First-principles data

HSE gives neutral Oᵢ in GaMnLa₃S₇ (space group P6₃) (24-atom supercell, referenced to the pure elements) (remark: not the ground state; doubtful: it includes the strain energy of another functional's geometry) a formation energy of -0.7 eV. r²SCAN gives neutral V(O) (site 2 of 3) in CuB₂SnO₆ (space group P1̄) (30-atom supercell, referenced to the pure elements) a formation energy of 5.7 eV. GGA-PBEsol predicts that a neutral Ti vacancy (next to 8 Ru) in Ti5Ru4Cu (space group P4/m) (30-atom cell, from the pure elements) has a formation energy of 3.5 eV. MACE-MPA-0 (machine-learned potential) gives a neutral H interstitial in Mg8LaZn4 (space group I4/mmm) (52-atom cell, from the pure elements) a formation energy of -0.3 eV. GGA-PBEsol predicts that neutral Hᵢ in Cr₂HgO₄ (space group I4₁/amd) (28-atom supercell, referenced to the pure elements) has a formation energy of 1.1 eV. r2SCAN+D3(BJ)-ATM predicts that neutral Al(As) in Al₃P₂As (space group P4̄m2) (48-atom supercell, referenced to the pure elements) has a formation energy of 4.1 eV. r²SCAN predicts that neutral V(F) (4-fold site) in Li₂KF₃ (space group I4/mmm) (54-atom supercell, referenced to the pure elements) has a formation energy of 7.1 eV. SevenNet-0 (machine-learned potential) gives neutral V(Ni) (12-fold site) in Ni₃BaGe₂ (space group P6₃/mmc) (36-atom supercell, referenced to the pure elements) a formation energy of 0.9 eV. rVV10 gives neutral V(S) (next to 1 Nb and 2 Sn) in Sn₂MoNbS₈ (space group Pmm2) (24-atom supercell, referenced to the pure elements) a formation energy of -0.3 eV. HSE predicts that a neutral Rh-on-V antisite (site 2 of 4) in V15Rh (space group Pm-3m) (32-atom cell, Rh-rich) (remark: doubtful: it includes the strain energy of another functional's geometry) has a formation energy of -2.3 eV. GGA-PBEsol gives neutral V(Ti) in ZnNi₉Ti₂ (space group P4/mmm) (48-atom supercell, referenced to the pure elements) a formation energy of 4.3 eV. SevenNet-l3i5 (machine-learned potential) gives neutral P(N) in Al₂Ga₂NP₃ (space group R3m) (32-atom supercell, referenced to the pure elements) a formation energy of -0.4 eV. SevenNet-l3i5 (machine-learned potential) predicts that neutral Vac(Al) in AlV₃ (space group Cmmm) (in the aluminum-rich limit, using a cell of 36 atoms) has a formation energy of 1.5 eV. PET-OMAD-S+D3(BJ) (machine-learned potential) predicts that neutral V(As) in In₄N₂PAs (space group P4̄2m) (32-atom supercell, referenced to the pure elements) has a formation energy of 0.4 eV. SevenNet-0 (machine-learned potential) predicts that neutral V(Cu) in Cu₃SrO₄ (space group Pm3̄n) (32-atom supercell, referenced to the pure elements) has a formation energy of 0.6 eV. GGA-PBEsol gives neutral Gaᵢ in Ga₄NAs₃ (space group Amm2) (32-atom supercell, referenced to the pure elements) a formation energy of 0.2 eV. r²SCAN predicts that neutral V(La) in Ag₄LaMg₈ (space group I4/mmm) (52-atom supercell, referenced to the pure elements) has a formation energy of 2.4 eV. DFT-LDA predicts that neutral V(N) (site 1 of 5) in GaIn₄N₅ (space group R3m) (30-atom supercell, referenced to the pure elements) (remark: doubtful: it includes the strain energy of another functional's geometry) has a formation energy of 1.9 eV. GGA-PBEsol predicts that neutral V(Sc) (next to 4 Pt, 5 Sc and 3 Sn) in SnPtSc₂ (space group P2₁/m) (32-atom supercell, referenced to the pure elements) has a formation energy of 2.6 eV. HSE predicts that neutral V(Rb) in AgRb₂Cl₇ (space group C2/m) (40-atom supercell, referenced to the pure elements) (remark: doubtful: it includes the strain energy of another functional's geometry) has a formation energy of 5.9 eV. r2SCAN+D3(BJ) predicts that neutral V(S) (site 2 of 3) in Ga₂In₂S₃Se (space group R3m) (32-atom supercell, referenced to the pure elements) has a formation energy of 2.6 eV. MS0 predicts that a neutral As vacancy (6-fold site) in TaAs2 (space group C2/m) (36-atom cell, Ta-rich) (remark: doubtful: it includes the strain energy of another functional's geometry) has a formation energy of 2.3 eV. PET-OMat-S (machine-learned potential) predicts that neutral V(Co) (next to 2 Co, 4 Fe, 4 Mn and 2 Ni) in Ni₃Co₂Fe₃Mn₂ (space group Pm) (30-atom supercell, referenced to the pure elements) has a formation energy of 1.7 eV. r2SCAN+SOC gives neutral V(Ag) (site 4 of 5) in Ag₇Au₅ (space group Pmm2) (in the silver-rich limit, using a cell of 36 atoms) (remark: doubtful: it includes the strain energy of another functional's geometry) a formation energy of 0.9 eV. vdW-DF predicts that neutral V(Se) in Ga₂Cu₂SeTe₃ (space group C2) (32-atom supercell, referenced to the pure elements) (remark: doubtful: it includes the strain energy of another functional's geometry) has a formation energy of 2.0 eV. PET-OMat-S (machine-learned potential) predicts that neutral V(Sb) (site 1 of 3) in Al₂In₂PSb₃ (space group Pm) (32-atom supercell, referenced to the pure elements) has a formation energy of 1.2 eV. GGA-PBEsol predicts that neutral Nᵢ in Nb₄Ta₄CN₃ (space group P3m1) (48-atom supercell, referenced to the pure elements) has a formation energy of -1.6 eV. r2SCAN+SOC gives neutral V(Zr) in Ir₂Zr₂La (space group I4/mmm) (25-atom supercell, referenced to the pure elements) (remark: doubtful: it includes the strain energy of another functional's geometry) a formation energy of 3.4 eV. BEEF-vdW predicts that a neutral As vacancy in Sc3As2Te (space group I4/mmm) (30-atom cell, from the pure elements) (remark: doubtful: it includes the strain energy of another functional's geometry) has a formation energy of 3.3 eV. HSE gives a neutral N vacancy in TiCrN (space group P4/nmm) (24-atom cell, from the pure elements) (remark: doubtful: it includes the strain energy of another functional's geometry) a formation energy of 3.1 eV. OFR2 gives a neutral Cu vacancy in KH3Cu2Se2O10 (space group C2/m) (36-atom cell, from the pure elements) (remark: doubtful: it includes the strain energy of another functional's geometry) a formation energy of 2.8 eV. r²SCAN gives neutral V(Ga) (next to 3 P and 1 Sb) in Ga₂In₄P₃Sb₃ (space group P1) (36-atom supercell, referenced to the pure elements) a formation energy of 2.2 eV.